| compound | space group | case | theory | heat of formation [eV atom⁻¹] | measured |
|---|---|---|---|---|---|
| monoclinic CsDyMo2O8 | P2/c | - | DFT (r2SCAN) | -2.7 | - |
| cubic N3OTi4 | Pm-3m | - | DFT (r2SCAN) | -2.1 | - |
| triclinic CuO56P16W7 | P-1 | - | r2SCAN+U | -2.3 | - |
| Pt5SnP | P4/mmm | - | DFT (r2SCAN) | -0.4 | - |
| orthorhombic CuNi2Ti | Pmmn | - | DFT (r2SCAN) | -0.3 | - |
| orthorhombic magnesium selenate (MgSeO4) | Cmcm | - | DFT (r2SCAN) | -1.6 | MgSeO4 (phase not stated): formation enthalpy -968.51 kJ/mol (298 K) |
| monoclinic Hf8NbSe32Te7 | C2/m | - | vdW-DF-cx | -0.7 | - |
| trigonal InTe2 | P-3m1 | - | r2SCAN+rVV10 | -0.2 | - |
| monoclinic Mg32Rh31Si32Ti | Cm | - | DFT (r2SCAN) | -0.7 | - |
| monoclinic Hf6InN3 | P2_1/m | - | DFT (r2SCAN) | -1.2 | - |
| ZrGeSi | Cmcm | - | DFT (r2SCAN) | -0.6 | - |
| monoclinic C24N8OTi32 | Cm | nonmagnetic calculation | DFT (r2SCAN) | -1.2 | - |
| eulytine (bismuth orthosilicate) | - | - | DFT (r2SCAN) | -2.2 | - |
| Ca2AlNbO6 | P21/c | - | DFT (r2SCAN) | -3.3 | - |
| LaCo5P3 | Cmcm | - | DFT (r2SCAN) | -0.7 | - |
| Li8CrO6 | P63cm | - | DFT (r2SCAN) | -2.1 | - |
| tetragonal ordered Hg0.2Cd0.8S | I-4 | - | r2SCAN+rVV10 | -0.7 | - |
| cubic BiCTi3 | Pm-3m | - | r2SCAN+rVV10 | -0.5 | - |
| monoclinic Ba3Cr4O32P8Y | C2 | - | r2SCAN+U | -2.7 | - |
| monoclinic AgB8C31Cu8N32 | Cm | - | r2SCANh | 0.3 | - |
| beta-FeMoO4 | C2/m | - | r2SCAN+U | -1.8 | formation enthalpy -1060.2 kJ/mol (monoclinic, 298 K) |
| Y2Os | Pnma | - | DFT (r2SCAN) | -0.2 | - |
| orthorhombic ErPRh | Pnma | - | DFT (r2SCAN) | -1.4 | - |
| monoclinic Cd8NbP32Si16Zn7 | C2 | - | DFT (r2SCAN) | -0.3 | - |
| Ni13Pt2 | P-1 | - | DFT (r2SCAN) | 0.0 | - |
| cubic As3Mn | Im-3 | - | DFT (r2SCAN) | -0.2 | - |
| tetragonal AgCuHgSnTe4 | I-4 | - | r2SCANh | -0.2 | - |
| tetragonal AlAu2Zn | P4mm | - | DFT (r2SCAN) | -0.3 | - |
| monoclinic LiO4Ti2 | P2/m | - | r2SCAN+U | -3.0 | - |
| orthorhombic CNb3P | Cmcm | - | DFT (r2SCAN) | -0.8 | - |
| rhombohedral Cl18KNaNb6Sr | R3 | - | hybrid DFT (HSE06) | -1.7 | - |
| Pd4Au3Zn | I4/mmm | - | DFT (r2SCAN) | -0.2 | - |